DFT results

rigid-ion Morse (force field) gives Mg5Zn7Ge6O24 (P1) a transverse elastic wave velocity in the polycrystal of 2.709 km/s and a ΘD (elastic) of 383.7 K.

PET-OMat-S (machine-learned potential) gives CrMoAs2P2 (Cm) a transverse elastic wave velocity in the polycrystal of 3.706 km/s and a ΘD (elastic) of 496.0 K.

HSE06 gives PtLaMg2 (Cmcm) a transverse elastic wave velocity in the polycrystal of 2.120 km/s and a ΘD (elastic) of 245.9 K.

PBEsol predicts that Al3Co3NbTa2Li3 (Imm2) has a transverse elastic wave velocity in the polycrystal of 3.662 km/s and a ΘD (elastic) of 516.7 K.

PET-OMat-S (machine-learned potential) gives TaNb3Se3S3 (Pm) a transverse elastic wave velocity in the polycrystal of 2.400 km/s and a ΘD (elastic) of 295.4 K.

PET-OMat-S (machine-learned potential) gives AlPtW3Nb3 (R3) a transverse elastic wave velocity in the polycrystal of 2.640 km/s and a ΘD (elastic) of 344.0 K.

EAM (force field) predicts that Fe8Co2Pd4CuNi (I4/mmm) has a transverse elastic wave velocity in the polycrystal of 2.261 km/s and a ΘD (elastic) of 326.0 K.

PBEsol predicts that CaKClBr2 (Cmcm) has a transverse elastic wave velocity in the polycrystal of 1.895 km/s and a ΘD (elastic) of 203.0 K.

PET-OMAD-S (machine-learned potential) predicts that Pb2Cs2IBr5 (Cm) has a transverse elastic wave velocity in the polycrystal of 1.147 km/s and a ΘD (elastic) of 113.2 K.

r²SCAN predicts that Ni2NbTa3Si4 (Cm) has a transverse elastic wave velocity in the polycrystal of 3.712 km/s and a ΘD (elastic) of 508.9 K.

PBEsol predicts that Fe2BaH6 (P6/mmm) has a transverse elastic wave velocity in the polycrystal of 2.802 km/s and a ΘD (elastic) of 433.5 K.

MACE-MPA-0 (machine-learned potential) predicts that TiZr2N3 (P-62c) has a transverse elastic wave velocity in the polycrystal of 3.996 km/s and a ΘD (elastic) of 576.3 K.

PBEsol predicts that BeMnTe2 (Cm) (remark: not the ground state) has a transverse elastic wave velocity in the polycrystal of 1.962 km/s, a ΘD (elastic) of 221.4 K and a mh* (harmonic average over directions) of 0.300 m_e.

r²SCAN predicts that Zr6TeSe5 (P-62m) has a transverse elastic wave velocity in the polycrystal of 3.085 km/s and a ΘD (elastic) of 371.7 K.

r²SCAN gives CrMgRbCsH6 (P3m1) a transverse elastic wave velocity in the polycrystal of 2.019 km/s and a ΘD (elastic) of 260.3 K.

PBEsol gives PdPtFe2 (P4/mmm) a transverse elastic wave velocity in the polycrystal of 2.825 km/s and a ΘD (elastic) of 396.1 K.